First-principles data

Crystal; Symmetry; Theory; V/N [Å^3/atom]
LuZrCo4B4; P4/mmm; r2SCAN; 10.6
NiHg8Ag16Si7O32; P1, triclinic; r2SCAN; 14.3
Fe2Ge3O8; P6_3mc, hexagonal; HSE06; 10.6
HfZrNiP; P21/m; r2SCAN; 16.4